Computed values

Formula & Space group & System & Functional & Result \\
\hline
FePS & P21/c, #14 & Co substituting for Fe & the study of a defect (r2SCAN, against HSE06's band edges) & defect formation enthalpy at mid-gap E_F under the growth conditions most favourable to the defect 0.05 eV \\
Sn3BaO4 & P-62c, #190 & Si interstitial defect & the study of a defect (r2SCAN, against HSE06's band edges) & defect formation enthalpy at mid-gap E_F under the growth conditions most favourable to the defect 4.60 eV; energy to form the interstitial from its elemental reservoir at a mid-gap Fermi level 0.70 eV \\
ZnH2C4O4 & C2/c & N on O's site & the study of a defect (r2SCAN, against HSE06's band edges) & defect formation enthalpy at mid-gap E_F under the growth conditions most favourable to the defect 2.67 eV \\
Te3SeO8 & P-1, #2 & In substituting for Se & the study of a defect (r2SCAN+rVV10, against HSE06's band edges) & defect formation enthalpy at mid-gap E_F under the growth conditions most favourable to the defect 2.36 eV \\
CaGeO3 perovskite & Pnma & interstitial Na & the study of a defect (r2SCAN, against HSE06's band edges) & defect formation enthalpy at mid-gap E_F under the growth conditions most favourable to the defect 3.54 eV; energy to form the interstitial from its elemental reservoir at a mid-gap Fermi level 1.82 eV \\
Ga2Ca2O5 & Ima2, #46 & N substituting for O & the study of a defect (r2SCAN, against HSE06's band edges) & defect formation enthalpy at mid-gap E_F under the growth conditions most favourable to the defect 2.38 eV \\
ordered Ga0.25Al1.75O3 & R-3, #148 & C interstitial defect & the study of a defect (r2SCAN, against HSE06's band edges) & defect formation enthalpy at mid-gap E_F under the growth conditions most favourable to the defect 8.44 eV; energy to form the interstitial from its elemental reservoir at a mid-gap Fermi level 8.44 eV \\
zinc-blende InP & - & Si substituting for P & the study of a defect (r2SCAN, against HSE06's band edges) & defect formation enthalpy at mid-gap E_F under the growth conditions most favourable to the defect 1.07 eV \\
MgZnSi2As4 & I-4 & Sb on Si's site & the study of a defect (r2SCAN, against HSE06's band edges) & defect formation enthalpy at mid-gap E_F under the growth conditions most favourable to the defect 0.91 eV; formation energy of the defect on its preferred site (Fermi level at midgap, most favourable chemical potentials) 0.91 eV \\
ZnBeSi2P4 & I-4, #82 & N interstitial defect & the study of a defect (r2SCAN, against HSE06's band edges) & defect formation enthalpy at mid-gap E_F under the growth conditions most favourable to the defect 3.49 eV; energy to form the interstitial from its elemental reservoir at a mid-gap Fermi level 1.60 eV \\
MgCd4Se5 & I-4 & interstitial Fe & the study of a defect (r2SCAN+rVV10, against HSE06's band edges) & defect formation enthalpy at mid-gap E_F under the growth conditions most favourable to the defect 1.39 eV; energy to form the interstitial from its elemental reservoir at a mid-gap Fermi level 1.39 eV \\
ordered InAs0.5P0.5 & P-4m2, #115 & Cu interstitial defect & the study of a defect (r2SCAN+rVV10, against HSE06's band edges) & defect formation enthalpy at mid-gap E_F under the growth conditions most favourable to the defect 0.95 eV; energy to form the interstitial from its elemental reservoir at a mid-gap Fermi level 0.95 eV \\
Nd3Se2I5 & Pnma, #62 & H interstitial defect & the study of a defect (r2SCAN+rVV10, against HSE06's band edges) & defect formation enthalpy at mid-gap E_F under the growth conditions most favourable to the defect 1.85 eV \\
Zn3BeSe4 & P-43m & Ti on Zn's site & the study of a defect (r2SCAN, against HSE06's band edges) & defect formation enthalpy at mid-gap E_F under the growth conditions most favourable to the defect 1.14 eV \\
Hf7SiO16 & P1, #1 & F interstitial defect & the study of a defect (r2SCAN, against HSE06's band edges) & defect formation enthalpy at mid-gap E_F under the growth conditions most favourable to the defect 0.41 eV; energy to form the interstitial from its elemental reservoir at a mid-gap Fermi level -2.38 eV \\
ScYO3 & Ibca, #73 & Co interstitial defect & the study of a defect (r2SCAN, against HSE06's band edges) & defect formation enthalpy at mid-gap E_F under the growth conditions most favourable to the defect 2.16 eV; energy to form the interstitial from its elemental reservoir at a mid-gap Fermi level 2.16 eV \\
Bi2O2S & Pnnm, #58 & Ge substituting for Bi & the study of a defect (r2SCAN, against HSE06's band edges) & defect formation enthalpy at mid-gap E_F under the growth conditions most favourable to the defect 0.90 eV \\
Cd2Zn2TeSe3 & C2 & Sb on Te's site & the study of a defect (r2SCAN+rVV10, against HSE06's band edges) & defect formation enthalpy at mid-gap E_F under the growth conditions most favourable to the defect 0.92 eV; formation energy of the defect on its preferred site (Fermi level at midgap, most favourable chemical potentials) 0.92 eV \\
BiAsTe3 & P21/m, #11 & Mg substituting for As & the study of a defect (r2SCAN+rVV10, against HSE06's band edges) & defect formation enthalpy at mid-gap E_F under the growth conditions most favourable to the defect 0.08 eV; formation energy of the defect on its preferred site (Fermi level at midgap, most favourable chemical potentials) 0.08 eV \\
Al5CuSe8 & F-43m, #216 & As substituting for Se & the study of a defect (r2SCAN, against HSE06's band edges) & defect formation enthalpy at mid-gap E_F under the growth conditions most favourable to the defect 0.75 eV \\
Aurivillius-phase Ta2Bi2SrO9 & Cmc21, #36 & Fe substituting for Bi & the study of a defect (r2SCAN, against HSE06's band edges) & defect formation enthalpy at mid-gap E_F under the growth conditions most favourable to the defect 1.63 eV \\
SnMg2GeN4 & Pmn21, #31 & Pd interstitial defect & the study of a defect (r2SCAN, against HSE06's band edges) & defect formation enthalpy at mid-gap E_F under the growth conditions most favourable to the defect 5.24 eV; energy to form the interstitial from its elemental reservoir at a mid-gap Fermi level 4.23 eV \\
GaTaO4 & Pnc2 & Pt on Ga's site & the study of a defect (r2SCAN, against HSE06's band edges) & defect formation enthalpy at mid-gap E_F under the growth conditions most favourable to the defect 0.89 eV \\
Al14Ca11O32 & C2, #5 & Ni substituting for Al & the study of a defect (r2SCAN, against HSE06's band edges) & defect formation enthalpy at mid-gap E_F under the growth conditions most favourable to the defect 1.21 eV \\